Simulation summary

r²SCAN gives F migration by the vacancy mechanism in BaF2 (fluorite-type, charge +1) a migration barrier (one hop, over the shortest distance, 3.10 Å) of 0.37 eV. r²SCAN gives the wurtzite boron monoarsenide (11-20) surface in P6_3mc (top layer BAs, then BAs, from the bulk band edges) an electron affinity of 3.34 eV. r2SCAN+rVV10 gives SnAgP2Se6 in C2 an exfoliation energy of 17.5 meV/Å², an exfoliation energy of 66 meV/atom, a layer states at Fermi level of 0.46 per eV per atom, a layer work function of 5.13 eV and a layer thickness between outermost nuclei of 3.54 Å. r2SCAN+rVV10 gives UOICl in R3m an exfoliation energy of 14.8 meV/Å², an exfoliation energy of 49 meV/atom and an exfoliation energy from a better stacking of 15.0 meV/Å². r²SCAN gives Al3Hf5N in P6_3/mcm a volume of 17.6 Å³/atom. r²SCAN predicts that the ThCr2Si2-type Ir2CeSi2 (103) surface (top layer Ir, then Si, pattern: 2 of 2 that end so) has a surface energy of 1.67 J/m2. HSE gives the SrCuSe2O6 (201) surface in C2/c (top layer half a layer of Sr, then SeO, from the bulk band edges) an ionization energy of 6.86 eV. r2SCAN with HSE06 band edges gives cobalt replacing zinc (CoZn) in ZnTiB2O6 in P2_1/c (remark: further charges may be stable; Its formation energy is below zero at every Fermi level, so either the crystal takes up this defect in bulk, or a competing phase that would limit it isn't listed) a transition level above valence band (+2/+1) of 0.94 eV, a transition level below conduction band (+2/+1) of 3.44 eV, a transition level above valence band (+1/0) of 1.72 eV and a transition level below conduction band (+1/0) of 2.67 eV. r2SCAN+U gives the interchange of one Si atom and one V atom in V2SiO5 in Fddd (charge: 0) an energy to exchange two nearby atoms of 2.72 eV. r²SCAN predicts that the (110) surface of InGa7O12 in P-1 (ending in 3 O over InGa3O5, from the bulk band edges) has an ionization energy of 7.06 eV. r2SCAN with HSE06 band edges gives chlorine replacing sulfur (ClS) in DyPS4 in I4_1/acd (32g (0.09, 0.11, 0.0), in the defect's most favourable growth limit) (remark: further charges may be stable) a formation energy with Fermi level in mid gap of 1.16 eV. r²SCAN predicts that the (100) surface of MgV2O6 in Amm2 (ending in half a plane of VO over 2 O) has an outer atoms move out from slab middle (O) of 0.40 Å and an outer atoms move out from slab middle (V) of -1.16 Å. HSE predicts that the In2Ba3O5F2 (105) surface in I4/mmm (top layer half a layer of BaIn2O2, then Ba, from the bulk band edges) has an electron affinity of 0.65 eV. r2SCAN with HSE06 band edges predicts that calcium replacing sodium (CaNa) in NaPO3 (sodium metaphosphate) in P-1 (2i, frac. coords. 0.42 0.74 0.7, growth conditions minimizing the defect's E_form) (remark: further charges may be stable) has a formation energy with Fermi level at valence band top (charge +1) of -3.18 eV and a formation energy with Fermi level at valence band top (charge -1) of 6.52 eV. r2SCAN+rVV10 gives the CuAu-I ordered In0.5Ga0.5As (001) surface in P-4m2 (top layer half a layer of Ga, then As) a tensile surface stress averaged over directions of 0.0 N/m. HSE gives strontium replacing silver (SrAg) in CdAg2GeTeSe3 in Cm a transition level above valence band (+1/0) of 0.69 eV and a transition level below conduction band (+1/0) of 0.01 eV. r²SCAN predicts that dilute oxygen replacing nitrogen (ON) in Ti4CN3 in Pm-3m has a heat of solution at saturation of 0.18 eV and a change of volume of 1.0 Å³ per solute atom. HSE predicts that the ordered InSb0.5P0.5 (001) surface in I-42d (top layer half a layer of In, then SbP, from the bulk band edges) has an electron affinity of 4.01 eV. r2SCAN with HSE06 band edges predicts that N on O's site in HfZrO4 in P-1 (site 2i at 0.43 0.17 0.34) (remark: further charges may be stable) has a transition level above valence band (+3/+2) of 1.33 eV, a transition level below conduction band (+3/+2) of 4.04 eV, a transition level above valence band (+2/+1) of 1.58 eV, a transition level below conduction band (+2/+1) of 3.80 eV, a transition level above valence band (+1/0) of 1.63 eV and a transition level below conduction band (+1/0) of 3.75 eV. r²SCAN predicts that the Ir3Se8 (11-20) surface in R-3 (top layer half a layer of IrSe2, then Se) has a work function of 5.22 eV. DD-RSH-CAM predicts that a tantalum-on-aluminum antisite defect (TaAl) in AlTaO4 (aluminum orthotantalate) in C2/m has a transition level above valence band (+2/+1) of 5.26 eV, a transition level below conduction band (+2/+1) of 2.20 eV, a transition level above valence band (+1/0) of 5.96 eV, a transition level below conduction band (+1/0) of 1.51 eV, a transition level above valence band (0/-1) of 6.28 eV and a transition level below conduction band (0/-1) of 1.19 eV. r2SCAN+U+rVV10 gives the (100) surface of Cs2MnBr4 (cesium tetrabromomanganate) in Pnma (top layer Cs, then 2 Br, Br, Mn and Cs) an outer atoms move out from slab middle (Cs) of -0.03 Å. r2SCAN with HSE06 band edges gives O on F's site in YF3 in P63/m (in the growth that favours it most) a formation energy with Fermi level in mid gap of 0.82 eV. r2SCAN+rVV10 with HSE06 band edges gives carbon replacing oxygen (CO) in Te2SeO7 in Pmn2_1 (Wyck. 2a, frac. coords. 0 0.66 0.56) (remark: further charges may be stable) a zero phonon line (electron capture at charge +2) of 2.54 eV, a relaxation energy (electron capture at charge +2) of 1.25 eV, a mean phonon energy (electron capture at charge +2) of 61 meV, a lower bound on the Huang Rhys factor (electron capture at charge +2) of 20.6, a classical barrier to nonradiative capture (electron capture at charge +2) of 0.34 eV and an emission peak if radiative (electron capture at charge +2) of 1.30 eV.